revTPSS run on Cs₂LiCrH₆ (No. 164), FM spin arrangement (remark: doubtful: it includes the strain energy of another functional's geometry) finished: E_f = -0.26 eV per atom
rVV10 run on Mo₂ZrSnS₈ (No. 38) finished: E_f = -0.76 eV per atom
LDA run on Ba₂LuBiAu₂Te₆ (No. 12) (remark: doubtful: it includes the strain energy of another functional's geometry) finished: E_f = -0.94 eV per atom
rMS-RPBEl run on SnMo₂S₅Te (No. 156) (remark: doubtful: it includes the strain energy of another functional's geometry) finished: E_f = -0.32 eV per atom
LDA run on C₇H₆N₂S₈ (No. 5) (remark: doubtful: it includes the strain energy of another functional's geometry) finished: E_f = 0.09 eV per atom
r2SCAN run on SnGe₁₁Si₂ (No. 160) finished: E_f = 0.04 eV per atom
r2SCAN run on Mg2Al (C2/c) finished: E_f = 0.03 eV per atom
SG4 run on Ta₅Al₃ (No. 140) (remark: doubtful: it includes the strain energy of another functional's geometry) finished: E_f = -0.20 eV per atom
MACE-MPA-0 (machine-learned potential) run on Fe₅Ga (No. 65) finished: E_f = -0.06 eV per atom
AM05 run on YScCu₂Te₄ (No. 10) finished: E_f = -0.81 eV per atom
OFR2 run on ScV₂B₆ (No. 191), P6/mmm ordering, 42% unlike pairs finished: E_f = -0.80 eV per atom
LDA run on Ti₂Al₃Ru₃ (No. 166) (remark: doubtful: it includes the strain energy of another functional's geometry) finished: E_f = -0.41 eV per atom
r²SCAN+SOC run on ZrNbZn₆ (No. 38) (remark: doubtful: it includes the strain energy of another functional's geometry) finished: E_f = -0.23 eV per atom
PET-OMAD-S (machine-learned potential) run on YAu₄Mg₂ (No. 139) finished: E_f = -0.68 eV per atom
r2SCAN run on Ag₆PNbS₈ (No. 115) finished: E_f = -0.36 eV per atom
r²SCAN-L run on MnRu2Sb (Fm-3m) finished: E_f = -0.17 eV per atom